First-principles data

DFT (PBE) gives InAlTe3 (space group P63/mmc) (at 4 GPa) (remark: doubtful) a density of states within about 0.2 eV of the Fermi level of 0.126 states/eV per atom. WC predicts that Ag2Cu3Al3 (space group C2/m) (at 6 GPa) has a density of states within about 0.2 eV of the Fermi level of 0.221 states/eV per atom. LAK predicts that T′-Pr2CuO4 (at 10 GPa) has a density of states within about 0.2 eV of the Fermi level of 0.394 states/eV per atom, a spin polarisation near the Fermi level of 82.21 % and a largest spin moment on one atom of 1.692 μB. Experimentally, Pr2CuO4 (I4/mmm) at ambient pressure has an ordered moment of 0.4 μB (for Cu, neutron scattering). r2SCAN+rVV10 predicts that CdSnO2 (space group P-6m2) has a density of states within about 0.2 eV of the Fermi level of 0.207 states/eV per atom.